DFT (LDA) gives the (100) facet of Si5C [I-4m2] (3.6 Å film with H-terminated surfaces) an ionization potential of 4.38 eV.
DFT (PBEsol) predicts that InGa3Al2P6 [Pmm2] has a calculated widest gap near the Fermi level of 1.278 eV and a calculated gap between filled and empty levels of 1.278 eV.